| formula | symmetry | system | theory | average nearest-neighbor outward relaxation at the defect site [Å] | maximum displacement of a host atom from its unrelaxed position [Å] |
|---|---|---|---|---|---|
| TaNbC₂ | P3m1, no. 156 | neutral Vac_{Ta} center, 36-site supercell | GGA-PBEsol | 0.185 | 0.205 |